First-principles data

Compound & Case & Functional & Remark & d$_{NN}$(O–Si) at q = -3 [Å] & Oxygen displacement from the lattice site in the -3 charge state [Å] \\
\hline
α-Si$_{3}$N$_{4}$ & oxygen substituting for nitrogen, Wyckoff 6c, CN = 3 (Si), d$_{avg}$ = 1.73 Å & DFT-HSE06 & this charge state isn't settled & 1.83 & 1.61 \\